Calculated properties

When α-N (Pa-3) is calculated with vdW-DF (remark: doubtful), the hole eff. mass (directional harmonic avg.) is 8.176 m₀.

When tetragonal ScPb<sub>2</sub>TaO<sub>6</sub> (P4/mcc) is calculated with DFT-r2SCAN, the hole eff. mass (directional harmonic avg.) is 0.574 m₀ and the E − E(I4/m ordering) is 25.17 meV atom⁻¹.